DFT results

compound  space group  case  functional  result
Ti₄SiC₂  Cmcm  -  r²SCAN  r2SCAN electron-phonon resistivity at room temperature in the lowest-resistivity direction, including any SOC correction 18.85 μΩ-cm
Tl₂CdGeTe₄  I-42m  start: r²SCAN  G0W0@r2SCAN  min. Eg^dir (G0W0, r2SCAN start) 1.29 eV; difference between the direct and fundamental band gaps (G0W0 from r2SCAN) 0.06 eV